Computed values

* otherwise H-passivated Si(001)-2×1 surface with rebonded SB steps, reaction SiCl4(g) → SiCl3* + Cl* (dissociative adsorption) at the two atoms of the upper terrace's last dimer (bare Si and bare Si), A = 4.73 nm² per surface cell: r2SCAN+rVV10 (remark: not checked against measurements) adsorption energy before reaction (negative if bound) -0.38 eV, reaction energy ΔE, separated reactants → product -2.45 eV